1. 4H-Ag (space group P6<sub>3</sub>/mmc, No. 194): revPBE density of states within about 0.4 eV of the Fermi energy 0.278 states/eV per atom
2. AlGaScBP<sub>4</sub> (space group P1, No. 1), superlattice with 2/2 periodicity: PET-OMAD-S (machine-learned potential) G<sub>Hill</sub> 28.08 GPa, aggregate Young's modulus Y (VRH) 75.25 GPa, ν<sub>VRH</sub> 0.340, longitudinal acoustic velocity (polycrystalline average) 6.152 km s⁻¹, transverse sound velocity v<sub>t</sub> of the polycrystalline aggregate 3.029 km s⁻¹, θ<sub>D</sub> from the mean sound velocity 381.2 K
3. Y<sub>3</sub>Si<sub>2</sub>F (space group P-4m2, No. 115): GGA-PBEsol density of states within about 0.4 eV of the Fermi energy 0.686 states/eV per atom
4. SnGe<sub>3</sub>Te<sub>2</sub>Se<sub>2</sub> (space group Pm, No. 6): SCAN hole effective mass (harmonic mean over directions) 0.408 m₀
5. Ti<sub>4</sub>CN<sub>3</sub> (space group Cmmm, No. 65): revTPSS calculated bandgap 0.00 eV
6. Zn2AlInP2S2 (space group R3m), 1 + 1 superlattice: GGA-PBEsol electron effective mass m* 0.15 m₀
7. GaInScN<sub>3</sub> (space group Imm2, No. 44): PET-MAD-S 1.6+D3(BJ) (machine-learned potential) formation energy per atom -0.81 eV atom⁻¹
8. GaAlNP (space group Pm, No. 6), superlattice with 3/3 periodicity: MACE-MPA-0 (machine-learned potential) formation energy per atom -0.50 eV atom⁻¹